DFT results

1. TiAs [#187], -3% (0001) biaxial strain: r2SCAN magnetization M 0.43 Bohr magnetons per atom
2. CsCaLaCl₆ [#149], same cell size and shape as CsCaLaBr₆: DSH computed E_g 9.28 eV